We ran rev-vdW-DF2//r²SCAN+rVV10 on GeH₄ on the wurtzite ZnO (101̄0) surface, bare (coverage 0.75 per nm², reacted: split into GeH3 (on O) and H (on Zn), 1 Ge-H bond opened) (remark: not checked against measurements; other products may be lower) and found that its reactive chemisorption energy, gas-phase reference (negative = exothermic) is -0.85 eV. We ran ωB97M-V//r²SCAN+rVV10 on GeCl4 adsorbed on bare monoclinic HfO2(-111) (coverage 0.76 per nm², reacted: split into GeCl3 (on Hf and O) and Cl (on Hf), 1 Ge-Cl bond opened) (remark: not checked against measurements; other products may be lower) and found that its reactive chemisorption energy, gas-phase reference (negative = exothermic) is -2.70 eV. When trisilylamine adsorbed on Ge(100)-(2×1), with one Cl on each dimer atom (coverage 0.78 per nm², reacted: split into Si3NH8Cl (with Cl from the surface, unbound) and H (on Ge), 1 Si-H bond opened) is calculated with rev-vdW-DF2//r²SCAN+rVV10 (remark: not checked against measurements; other products may be lower), the reactive chemisorption energy, gas-phase reference (negative = exothermic) is -0.77 eV. We ran r²SCAN+rVV10 on C₂H₄ adsorbed on Si₀.₅Ge₀.₅(100) with OH on the Si and H on the Ge of each dimer, on alternate sides of the row (coverage 0.82 per nm², reacted: 1 of its C on 1 Si, 1 of its C on 1 Ge, inserted into a surface bond, and in the surface 1 Ge-Si bond opened) (remark: not checked against measurements; one random arrangement of the alloy; other products may be lower) and found that its reactive chemisorption energy, gas-phase reference (negative = exothermic) is -1.33 eV. We ran RPBE-D3//r²SCAN+rVV10 on SiH2Cl2 adsorbed on hydroxylated α-Al2O3(1-102), with 4.1 terminal OH and 4.1 bridging OH per nm² (coverage 0.82 per nm², reacted: split into SiH2Cl (on O) and Cl (on Al), 1 Si-Cl bond opened) (remark: not checked against measurements; other products may be lower) and found that its reactive chemisorption energy, gas-phase reference (negative = exothermic) is -1.47 eV. When Ti(NMe2)4 adsorbed on hydroxylated β-Ga2O3(010), with 5.8 terminal OH and 5.8 bridging OH per nm² (coverage 0.73 per nm², reacted: TiC8H25N4 (with H from the surface, on O)) is calculated with ωB97M-V//r²SCAN+rVV10 (remark: not checked against measurements; other products may be lower), the reactive chemisorption energy, gas-phase reference (negative = exothermic) is -1.66 eV. When adsorbed BF₃ on bare Ti(0001) (coverage 0.84 per nm², reacted: split into BF2 (on Ti) and F (on Ti), 1 B-F bond opened) is calculated with vdW-DF2 (remark: the same calculation in r2SCAN+rVV10 missed its lab check; other products may be lower), the reactive chemisorption energy, gas-phase reference (negative = exothermic) is -2.33 eV. We ran r²SCAN+rVV10 on SiH2(NEt2)2 adsorbed on fluorinated rutile SnO2(110), with 4.7 terminal F and 4.7 bridging F per nm² (coverage 0.58 per nm², reacted: split into SiC8H21N2F (with F from the surface, unbound) and H (on Sn), 1 Si-H bond opened) (remark: not checked against measurements; depends on the slab's thickness; other products may be lower) and found that its reactive chemisorption energy, gas-phase reference (negative = exothermic) is -2.37 eV. We ran RPBE-D3//r²SCAN+rVV10 on WF₆/hydroxylated m-ZrO₂(001), bridging OH density 7.5 nm⁻² (coverage 0.93 per nm², reacted: split into WOF5 (with O from the surface, on Zr) and F (on Zr), 1 W-F bond opened) (remark: not checked against measurements; other products may be lower) and found that its reactive chemisorption energy, gas-phase reference (negative = exothermic) is -1.69 eV. When CF₂/GaAs(100)-(2×2), As dimers with one H apiece (coverage 0.78 per nm², reacted: its C on 2 As, inserted into a surface bond, and in the surface 1 As-As bond opened) is calculated with rev-vdW-DF2//r²SCAN+rVV10 (remark: not checked against measurements; other products may be lower), the reactive chemisorption energy, gas-phase reference (negative = exothermic) is -1.82 eV. We ran r²SCAN+rVV10 on SiH₂I₂ on a fluorinated bixbyite Y₂O₃(111) slab with 3.1 F in bridging sites per nm² (coverage 0.52 per nm², reacted: split into SiH2I (on O and Y) and I (on Y), 1 I-Si bond opened) (remark: not checked against measurements; other products may be lower) and found that its reactive chemisorption energy, gas-phase reference (negative = exothermic) is -3.36 eV. We ran r²SCAN+rVV10 on WCl₅ adsorbate on a clean bixbyite In₂O₃(111) slab (coverage 0.56 per nm², reacted: split into WCl4 (on In and O) and Cl (on In), 1 W-Cl bond opened) (remark: not checked against measurements; other products may be lower) and found that its reactive chemisorption energy, gas-phase reference (negative = exothermic) is -3.41 eV. When atomic N adsorbed on a free monolayer of MoSe2 (coverage 0.66 per nm², reacted: SeN (with Se from the surface, on Mo)) is calculated with ωB97M-V//r²SCAN+rVV10 (remark: not checked against measurements; other products may be lower), the reactive chemisorption energy, gas-phase reference (negative = exothermic) is -2.55 eV. When Si2H6 adsorbed on bare Cu(100) (coverage 0.99 per nm², reacted: split into 2 × SiH3 (on Cu), 1 Si-Si bond opened) is calculated with rev-vdW-DF2 (remark: the same calculation in r2SCAN+rVV10 missed its lab check; other products may be lower), the reactive chemisorption energy, gas-phase reference (negative = exothermic) is -1.72 eV. We ran rev-vdW-DF2 on ZrCp(NMe2)3 adsorbed on W(110), with half a layer of O in threefold hollows (2×1) (coverage 0.88 per nm², reacted: split into ZrC9H17N2 (on O) and C2H6N (on W), 1 Zr-N and 1 C-H bonds opened and 1 N-H bond formed) (remark: not checked against measurements; other products may be lower) and found that its reactive chemisorption energy, gas-phase reference (negative = exothermic) is -2.55 eV. We ran ωB97M-V//r²SCAN+rVV10 on trifluoroacetylacetone (enol) adsorbed on Si(111), with one H on each top Si atom (coverage 0.87 per nm², reacted: C5H6O2F3 (with H from the surface, on Si), 1 O-H bond opened and 1 O-H bond formed) (remark: not checked against measurements; other products may be lower) and found that its reactive chemisorption energy, gas-phase reference (negative = exothermic) is -1.67 eV. We ran HSE06-D3//r²SCAN+rVV10 on O2 adsorbed on α-cristobalite SiO2(101) with 4.9 Si-H per nm² (coverage 0.61 per nm², reacted: O2H (with H from the surface, on Si)) (remark: not checked against measurements; other products may be lower) and found that its reactive chemisorption energy, gas-phase reference (negative = exothermic) is -2.30 eV. We ran RPBE on adsorbed NO on bare Al(111) (coverage 0.91 per nm², reacted: split into N (on Al) and O (on Al), 1 N-O bond opened) (remark: the same calculation in r2SCAN+rVV10 missed its lab check; other products may be lower) and found that its reactive chemisorption energy, gas-phase reference (negative = exothermic) is -6.10 eV. We ran RPBE-D3//r²SCAN+rVV10 on SiH₂I₂ on GaN(0001) with 75% of top Ga sites capped by OH and 25% by H₂O (coverage 0.95 per nm², reacted: split into SiOH3I (with OH from the surface, unbound) and I (on Ga), 1 I-Si bond opened) (remark: not checked against measurements; the slab has an unscreened polarization field; the surface is metastable, as it has a lower form; other products may be lower) and found that its reactive chemisorption energy, gas-phase reference (negative = exothermic) is -1.45 eV. We ran r²SCAN+rVV10 on O₂ on clean TiC(100) (coverage 0.82 per nm², reacted: split into 2 × O (on C and Ti), 1 O-O bond opened) (remark: this method missed its lab check; other products may be lower) and found that its reactive chemisorption energy, gas-phase reference (negative = exothermic) is -5.13 eV. We ran vdW-DF2 on CO adsorbed on Pt(111), with a quarter layer of O in fcc hollows (2×2) (coverage 0.94 per nm², reacted: CO2 (with O from the surface, unbound)) (remark: not checked against measurements; the product may have another structure in this method; other products may be lower) and found that its reactive chemisorption energy, gas-phase reference (negative = exothermic) is -1.86 eV. When W(CO)₆ on free-standing monolayer MoS₂ with 1/16 of the top-layer S atoms removed (coverage 0.72 per nm², reacted: split into WC5O5 (unbound) and CO (on Mo), 1 W-C bond opened and 1 W-O bond formed) is calculated with ωB97M-V//r²SCAN+rVV10 (remark: not checked against measurements; other products may be lower), the reactive chemisorption energy, gas-phase reference (negative = exothermic) is -0.72 eV. When O₃ on clean GaSb(110) (coverage 0.63 per nm², reacted: split into 3 × O (on Ga and Sb), 2 O-O bonds opened) is calculated with HSE06-D3//r²SCAN+rVV10 (remark: the same calculation in r2SCAN+rVV10 missed its lab check; other products may be lower), the reactive chemisorption energy, gas-phase reference (negative = exothermic) is -7.52 eV. When WF₆ on the hydroxylated MgO(111) surface (bridging OH, 13.1 per nm²) (coverage 1.09 per nm², reacted: split into WOF5 (with O from the surface, unbound) and F (on Mg), 1 W-F bond opened) is calculated with rev-vdW-DF2//r²SCAN+rVV10 (remark: not checked against measurements; other products may be lower), the reactive chemisorption energy, gas-phase reference (negative = exothermic) is -2.13 eV. When SiH2Cl2 adsorbed on bare rutile GeO2(110) (coverage 0.93 per nm², reacted: split into SiHCl2 (on O) and H (on O), 1 Si-H bond opened) is calculated with r²SCAN+rVV10 (remark: not checked against measurements; electrons probably enter the slab's conduction band, so it's sensitive to the cell and method; depends on the slab's thickness; other products may be lower), the reactive chemisorption energy, gas-phase reference (negative = exothermic) is -1.20 eV. We ran ωB97M-V//r²SCAN+rVV10 on acetylacetone (enol) adsorbed on bare β-Si3N4(10-10) (coverage 0.76 per nm², reacted: split into C5H7O2 (on Si) and H (on N), 1 O-H bond opened) (remark: not checked against measurements; other products may be lower) and found that its reactive chemisorption energy, gas-phase reference (negative = exothermic) is -6.09 eV. We ran r²SCAN+rVV10 on ZnEt2 adsorbed on bare monoclinic WO3(001) (coverage 0.92 per nm², reacted: split into ZnC2H5 (on O) and C2H5 (on O), 1 Zn-C bond opened) (remark: not checked against measurements; electrons probably enter the slab's conduction band, so it's sensitive to the cell and method; other products may be lower) and found that its reactive chemisorption energy, gas-phase reference (negative = exothermic) is -2.07 eV. When OH adsorbed on amorphous Ta2O5 with 4.7 OH per nm² (coverage 0.79 per nm², reacted: OH2 (with H from the surface, unbound)) is calculated with RPBE-D3//r²SCAN+rVV10 (remark: not checked against measurements; one small patch, and a learned potential made the glass; the surface is metastable, as it has a lower form; other products may be lower), the reactive chemisorption energy, gas-phase reference (negative = exothermic) is -1.44 eV.